CCSD(T)//PBE0-D3(BJ) gives the gas-phase reaction InMe2Cl + HF → InMe2F + HCl (remark: not checked against measurements) a reaction enthalpy at 298 K of 50.6 kJ/mol.